Calculated properties

At the PBEsol ΔSCF on r²SCAN+rVV10 geometries level, an N atom (in C16H41N4Nb; bonded to H, 2 C and Nb; donating an H bond to O; N-C 1.49 Å, N-Nb 2.38 Å) of reacted Nb(NtBu)(NEt2)3 (turned into C16H41N4Nb (with H2 from the slab, on O)) on (101) face of alpha-cristobalite SiO₂ carrying 4.9 hydroxyls per square nanometre as single silanols (surface coverage 0.61 nm⁻²) (remark: its lab check passed, but had no case like this; other products may be lower) shows a core-level N 1s binding energy (from the vacuum level of the adsorbate-free surface, calibrated to one measured line) of 405.55 eV.
According to PBEsol ΔSCF on r²SCAN+rVV10 geometries, a surface N atom (bonded to 3 Si; 2.7 Å below the surface's top heavy atom; one of 12 alike) of β-Si3N4(0001) with 6.0 F and 6.0 NH per nm² (remark: its lab check passed, but had no case like this) has a core-level N 1s binding energy (from the vacuum level, calibrated to one measured line) of 402.83 eV.
According to RPBE ΔSCF on r²SCAN+rVV10 geometries, an N atom (bonded to 2 C and Ti, and to Ru of the surface; one of 3 alike) of intact adsorbed Ti(NMe2)4 on pristine Ru(0001) (surface coverage 0.99 nm⁻²) (remark: its lab check passed, but had no case like this) has a core-level N 1s binding energy (from the Fermi level, calibrated to one measured line) of 398.65 eV.
According to HSE06 ΔSCF on r²SCAN+rVV10 geometries, a surface N atom (bonded to 3 H and Al; donating an H bond to F, donating 3 H bonds to N; level with the adsorbate-free surface's top heavy atom) beside reacted XeF2 (split into Xe (with no bond to the surface), F (with no bond to the surface) and F (on Al)) on AlN(0001), with NH2 on three in four of the top Al atoms and NH3 on the rest (coverage 1.00 per nm²) (remark: its lab check passed, but had no case like this; the slab has an unscreened polarization field; the slab's own field lowers the top's lines by roughly 0.55 eV against the substrate's; other products may be lower) has a core-level N 1s binding energy (from the vacuum level of the adsorbate-free surface, calibrated to one measured line) of 402.61 eV and a core-level N 1s binding-energy shift (relative to the substrate's own line) of 1.85 eV.
At the r²SCAN ΔSCF on r²SCAN+rVV10 geometries level, an N atom (bonded to 2 H and N, and to Hf of the surface) of intact adsorbed N2H4 on bare, unpassivated (1̄11) surface of the monoclinic polymorph of HfO₂ (surface coverage 0.76 nm⁻²) (remark: its lab check passed, but had no case like this) shows a core-level N 1s binding energy (from the vacuum level of the adsorbate-free surface, calibrated to one measured line) of 407.08 eV.
According to HSE06 ΔSCF on r²SCAN+rVV10 geometries, an N atom (in C4H10N; bonded to 2 C, and to Si of the surface) of reacted SiH3(NEt2) (split into SiH3 (on Si) and C4H10N (on Si)) on bare Si(100), with buckled dimers (p(2×2)) (coverage 0.85 per nm²) (remark: its lab check passed, but had no case like this; other products may be lower) has a core-level N 1s binding energy (from the vacuum level of the adsorbate-free surface, calibrated to one measured line) of 402.94 eV.
At the RPBE ΔSCF on r²SCAN+rVV10 geometries level, an N atom (in C2H6N; bonded to 2 C, and to 2 Mo of the surface) of reacted ZrCp(NMe2)3 (split into C9H17N2Zr (on Mo and O) and C2H6N (on Mo)) on Mo(110) slab with a p(2×1) array of O adatoms in threefold-coordinated hollows (½ monolayer) (surface coverage 0.89 nm⁻²) (remark: its lab check passed, but had no case like this; other products may be lower) shows a core-level N 1s binding energy (from the Fermi level, calibrated to one measured line) of 398.33 eV.
At the r²SCAN ΔSCF on r²SCAN+rVV10 geometries level, an N atom (in C3H10AlN; bonded to 3 C and Al) of reacted AlH3(NMe3) (split into C3H11AlN (on Co and Si) and H (on Co)) on bare CoSi₂(111) slab whose topmost trilayer is Si–Co–Si (surface coverage 0.91 nm⁻²) (remark: its lab check passed, but had no case like this; other products may be lower; the hole is probably overscreened in this small cell) shows a core-level N 1s binding energy (from the Fermi level, calibrated to one measured line) of 401.34 eV.